| Crystal | Case | Functional | Remark | log10 γ (reaction probability per gas-phase collision with the surface, no blocking by the layer, 300 °C) |
|---|---|---|---|---|
| CH3CH2OH* → CH3CHOH* + H* on Ru(0001) precovered with 2.9 PF3/nm² | A = 1.02 nm² | harmonic transition-state theory on RPBE//rev-vdW-DF2 | any barrier to entering the layer is left out | -10.7 |